DFT results

(001)-oriented SnAg3Se2S2 surface in C2, terminated by Ag over Se and, on the other side, terminated by Se over Ag
functional: r²SCAN+rVV10
average surface energy of the two slab faces: 0.44 J m⁻²
half the trace of the mean surface stress tensor (tensile positive): 0.2 N/m

(100)-oriented Al5AgS8 surface in F-43m, terminated by half a plane of Ag over 2 S
functional: DFT (r2SCAN)
average surface energy of the two slab faces: 0.42 J m⁻²
half the trace of the mean surface stress tensor (tensile positive): 1.6 N/m

(101)-oriented Au2Nb3 surface in I4/mmm, terminated by Au over Nb and Au and, on the other side, terminated by Nb over Nb
functional: DFT (r2SCAN)
average surface energy of the two slab faces: 2.15 J m⁻²
half the trace of the mean surface stress tensor (tensile positive): 1.5 N/m

Cu3MnS4 in I-42m, (112) surface, ending in Cu3Mn over 4 S and, on the other side, ending in 4 S over Cu3Mn
functional: DFT (r2SCAN)
average surface energy of the two slab faces: 0.53 J m⁻²
half the trace of the mean surface stress tensor (tensile positive): -0.4 N/m

Hf3Zn3N in Fd-3m, (111) surface, ending in N (out of Zn3N) over Zn and, on the other side, ending in 3 Zn (out of Zn3N) over Zn
functional: DFT (r2SCAN)
average surface energy of the two slab faces: 1.95 J m⁻²
half the trace of the mean surface stress tensor (tensile positive): 0.2 N/m

Hf2SnC MAX phase in P63/mmc, (10-11) surface, ending in Sn over Hf and C and, on the other side, ending in Hf over C
functional: DFT (r2SCAN)
average surface energy of the two slab faces: 1.85 J m⁻²
half the trace of the mean surface stress tensor (tensile positive): 2.3 N/m

K2CdPb in Cmcm, (001) surface, ending in Cd over K2Pb and, on the other side, ending in K2Pb over Cd
functional: DFT (r2SCAN)
average surface energy of the two slab faces: 0.44 J m⁻²
half the trace of the mean surface stress tensor (tensile positive): 0.1 N/m

Mo3Cr2MnB4 in Amm2, (113) surface, ending in half a plane of Cr over MoB2 and, on the other side, ending in half a plane of Cr over MoB
functional: DFT (r2SCAN)
average surface energy of the two slab faces: 2.87 J m⁻²
half the trace of the mean surface stress tensor (tensile positive): 2.2 N/m

(0001)-oriented Pd3B surface in P6322, terminated by 3 Pd over B and, on the other side, terminated by B over 3 Pd
functional: DFT (r2SCAN)
average surface energy of the two slab faces: 1.51 J m⁻²
half the trace of the mean surface stress tensor (tensile positive): 1.3 N/m

RuRhZnSn in F-43m, (100) surface, ending in RuRh over ZnSn and, on the other side, ending in ZnSn over RuRh
functional: DFT (r2SCAN)
average surface energy of the two slab faces: 2.35 J m⁻²
half the trace of the mean surface stress tensor (tensile positive): 1.3 N/m

(111)-oriented Zn3Zr3N surface in Fd-3m, terminated by Zn3N over Zn and, on the other side, terminated by Zn over 3 Zr
functional: DFT (r2SCAN)
average surface energy of the two slab faces: 1.88 J m⁻²
half the trace of the mean surface stress tensor (tensile positive): 0.2 N/m

alpha′-Ag3In in Pm-3m, (110) surface, ending in AgIn over 2 Ag and, on the other side, ending in 2 Ag over AgIn
functional: DFT (r2SCAN)
average surface energy of the two slab faces: 0.92 J m⁻²
half the trace of the mean surface stress tensor (tensile positive): 0.9 N/m

(100)-oriented Ga3ZnRh4Ca2 surface in P-4m2, terminated by CaRh2Ga2 over CaRh2ZnGa and, on the other side, terminated by CaRh2ZnGa over CaRh2Ga2
functional: DFT (r2SCAN)
average surface energy of the two slab faces: 1.37 J m⁻²
half the trace of the mean surface stress tensor (tensile positive): 0.8 N/m

(001)-oriented Bi2AgY surface in P4/nmm, terminated by Y over Bi and, on the other side, terminated by 2 Bi over Y
functional: r²SCAN+rVV10
average surface energy of the two slab faces: 0.84 J m⁻²
half the trace of the mean surface stress tensor (tensile positive): 0.6 N/m

(001)-oriented EuSi6 surface in Cmcm, terminated by Si over Si and Si and, on the other side, terminated by Eu over Si
functional: DFT (r2SCAN)
average surface energy of the two slab faces: 0.92 J m⁻²
half the trace of the mean surface stress tensor (tensile positive): 1.9 N/m

(10-11)-oriented ZrSrP2 surface in R-3m, terminated by Sr over P and, on the other side, terminated by P over Zr
functional: DFT (r2SCAN)
average surface energy of the two slab faces: 1.12 J m⁻²
half the trace of the mean surface stress tensor (tensile positive): 0.0 N/m

(100)-oriented Pt3MnCa2Ge4 surface in P-4m2, terminated by CaMnPtGe2 over CaPt2Ge2 and, on the other side, terminated by CaPt2Ge2 over CaMnPtGe2
functional: DFT (r2SCAN)
average surface energy of the two slab faces: 1.03 J m⁻²
half the trace of the mean surface stress tensor (tensile positive): 1.3 N/m

(100)-oriented Zn5ScCa4 surface in P4/mmm, terminated by Ca4Sc over 5 Zn and, on the other side, terminated by 5 Zn over Ca4Sc
functional: DFT (r2SCAN)
average surface energy of the two slab faces: 1.03 J m⁻²
half the trace of the mean surface stress tensor (tensile positive): 0.5 N/m

(0001)-oriented Ta5S8 surface in P63/mmc, terminated by Ta over 4 S and, on the other side, terminated by 4 S over 4 Ta
functional: DFT (r2SCAN)
average surface energy of the two slab faces: 1.07 J m⁻²
half the trace of the mean surface stress tensor (tensile positive): -0.4 N/m

(21-31)-oriented Ni2In-type InCu2 surface, terminated by Cu over In and, on the other side, terminated by In over Cu
functional: DFT (r2SCAN)
average surface energy of the two slab faces: 0.85 J m⁻²
half the trace of the mean surface stress tensor (tensile positive): 2.2 N/m

(1-11)-oriented AlPSe3S surface in P1, terminated by half a plane of Se over AlP and, on the other side, terminated by half a plane of Se over S
functional: r²SCAN+rVV10
average surface energy of the two slab faces: 0.57 J m⁻²
E_SS − E_V (filled surface states): 0.74 eV
half the trace of the mean surface stress tensor (tensile positive): 0.0 N/m

(101)-oriented weberite-type Ag2Te2O7 surface, terminated by 2 O over 2 O and AgTe3 and, on the other side, terminated by 2 O over O
functional: DFT (r2SCAN)
average surface energy of the two slab faces: 1.03 J m⁻²
half the trace of the mean surface stress tensor (tensile positive): 1.6 N/m

(100)-oriented ZnTb surface in Pm-3m, terminated by Tb over Zn and, on the other side, terminated by Zn over Tb
functional: DFT (r2SCAN)
average surface energy of the two slab faces: 1.36 J m⁻²
half the trace of the mean surface stress tensor (tensile positive): 1.1 N/m

(001)-oriented YB2C2 surface in P4/mbm, terminated by Y over B2C2 and, on the other side, terminated by B2C2 over Y
functional: DFT (r2SCAN)
average surface energy of the two slab faces: 1.81 J m⁻²
half the trace of the mean surface stress tensor (tensile positive): 1.6 N/m

(101)-oriented Bi2ZnSr surface in I4/mmm, terminated by Bi over Zn and, on the other side, terminated by Bi over Bi and Zn
functional: r²SCAN+rVV10
average surface energy of the two slab faces: 0.58 J m⁻²
half the trace of the mean surface stress tensor (tensile positive): 0.7 N/m

(101)-oriented Ni4Sr3Li3N4 surface in Immm, terminated by Li over Sr and, on the other side, terminated by Sr over Ni2N2
functional: DFT (r2SCAN)
average surface energy of the two slab faces: 0.85 J m⁻²
half the trace of the mean surface stress tensor (tensile positive): 0.9 N/m

(001)-oriented SnMnAgS4 surface in Imma, terminated by 2 S over 2 Sn and, on the other side, terminated by Ag over 2 S
functional: DFT (r2SCAN)
average surface energy of the two slab faces: 0.38 J m⁻²
half the trace of the mean surface stress tensor (tensile positive): 0.6 N/m

(101)-oriented Zn2MgCa5 surface in I4/mcm, terminated by Ca over Ca and Zn and, on the other side, terminated by Ca over Zn
functional: DFT (r2SCAN)
average surface energy of the two slab faces: 0.69 J m⁻²
half the trace of the mean surface stress tensor (tensile positive): 0.2 N/m

(210)-oriented RuCa6O8 surface in Fm-3m, terminated by O over Ca2RuO2 and, on the other side, terminated by O over Ca4O2
functional: DFT (r2SCAN)
average surface energy of the two slab faces: 1.27 J m⁻²
half the trace of the mean surface stress tensor (tensile positive): 0.2 N/m

(0001)-oriented Al8YLa3 surface in P3m1, terminated by Al over La and, on the other side, terminated by La over 3 Al
functional: DFT (r2SCAN)
average surface energy of the two slab faces: 1.03 J m⁻²
half the trace of the mean surface stress tensor (tensile positive): 1.4 N/m

(20-1)-oriented ordered SnTe0.5Se1.5 surface in Pm, terminated by Se over Te and, on the other side, terminated by Sn over Se, Se, Sn and Te
functional: r²SCAN+rVV10
average surface energy of the two slab faces: 0.43 J m⁻²
half the trace of the mean surface stress tensor (tensile positive): 0.4 N/m

(110)-oriented CoTi2 surface in Fd-3m, terminated by Ti3Co2 over CoTi2 and, on the other side, terminated by CoTi2 over Ti
functional: DFT (r2SCAN)
average surface energy of the two slab faces: 2.26 J m⁻²
half the trace of the mean surface stress tensor (tensile positive): 1.9 N/m